Q: What does PBEsol give for lutetium diboride (P6/mmm) (in the unit cell of MgB2)?
A: The phonon-limited basal-plane resistivity at 300 K is 6.310 micro-ohm cm, the phonon resistivity ρ_ph parallel to c at T = 300 K is 7.962 micro-ohm cm, the electron-phonon interaction constant lambda is 0.326 and the electronic MFP λ_e (T = 300 K) is 14.85 nm.

Q: What does PBEsol give for AgAl (P3m1)?
A: The phonon-limited basal-plane resistivity at 300 K is 8.832 micro-ohm cm, the phonon resistivity ρ_ph parallel to c at T = 300 K is 9.421 micro-ohm cm, the electron-phonon interaction constant lambda is 0.426 and the electronic MFP λ_e (T = 300 K) is 14.79 nm.